Simulation summary

| crystal | symmetry | system | functional | remark | result |
|---|---|---|---|---|---|
| monoclinic zirconium dioxide | P2_1/c | Cu interstitial (Cu_i) | r²SCAN with HSE06 band edges | further charges may be stable | trap level E_t − E_v (2+/3+) 1.11 eV; trap depth E_c − E_t (2+/3+) 4.09 eV; trap level E_t − E_v (1+/2+) 2.37 eV; trap depth E_c − E_t (1+/2+) 2.84 eV; trap level E_t − E_v (1−/1+) 4.50 eV; trap depth E_c − E_t (1−/1+) 0.71 eV |
| Pt2BaS3 | P4_12_12 | Cl replacing S (Cl_S), Wyckoff 8b, (x, y, z) = (0.17, 0.26, 0.75) | hybrid DFT (HSE06) | - | trap level E_t − E_v (0/1+) 1.60 eV; trap depth E_c − E_t (0/1+) 0.48 eV; trap level E_t − E_v (1−/0) 1.82 eV; trap depth E_c − E_t (1−/0) 0.25 eV |
| baryte (barium sulfate) | - | Cl replacing O (Cl_O), Wyckoff 4c, x = 0.19, y = 0.25, z = 0.55 | hybrid DFT (HSE06) | - | trap level E_t − E_v (1−/1+) 3.49 eV; trap depth E_c − E_t (1−/1+) 4.63 eV |
| rock-salt strontium selenide | - | Li replacing Sr (Li_Sr) | DD-RSH-CAM | further charges may be stable | trap level E_t − E_v (1−/1+) 0.63 eV; trap depth E_c − E_t (1−/1+) 3.10 eV |
| BeZnSi2P4 | I-4 | Al on Zn's site | r²SCAN with HSE06 band edges | - | trap level E_t − E_v (0/1+) 1.92 eV; trap depth E_c − E_t (0/1+) 0.05 eV |
| rutile germania | P4_2/mnm | Sb–vacancy defect pair (Sb_Ge–V_Ge) | DFT (r2SCAN) | the host may rearrange around Sb_Ge–v_Ge(0) | trap level E_t − E_v (2−/0) 0.46 eV |
| h-boron nitride | - | antisite B on the N sublattice (B_N) | DFT (r2SCAN) | B_N(+1) may not be converged | trap level E_t − E_v (0/1+) 0.28 eV |
| LaSeF | P63/mmc | F vacancy | r²SCAN with HSE06 band edges | - | trap level E_t − E_v (0/1+) 2.52 eV; trap depth E_c − E_t (0/1+) 0.10 eV |
| AuAsO4 | C2/c | F replacing O (F_O), Wyck. 8f, x/a = 0.02, y/b = 0.23, z/c = 0.07 | hybrid DFT (HSE06) | - | trap level E_t − E_v (0/1+) 1.81 eV; trap depth E_c − E_t (0/1+) 1.90 eV; trap level E_t − E_v (1−/0) 3.05 eV; trap depth E_c − E_t (1−/0) 0.67 eV |
| c-silicon | - | interstitial Si (Si_i) | DFT (r2SCAN) | - | trap level E_t − E_v (0/2+) 0.44 eV; trap level E_t − E_v (1−/0) 0.83 eV |
| CaSnO3 | Pnma | F on O's site, site 4c at 0.46 0.25 0.6 | r²SCAN with HSE06 band edges | - | trap level E_t − E_v (0/1+) 4.16 eV; trap depth E_c − E_t (0/1+) 0.02 eV |
| V3LaO9 | P2_1/m | antisite vanadium on the La sublattice | DD-RSH-CAM | - | trap level E_t − E_v (1+/2+) 1.97 eV; trap depth E_c − E_t (1+/2+) 3.70 eV; trap level E_t − E_v (0/1+) 2.19 eV; trap depth E_c − E_t (0/1+) 3.48 eV; trap level E_t − E_v (1−/0) 2.51 eV; trap depth E_c − E_t (1−/0) 3.16 eV |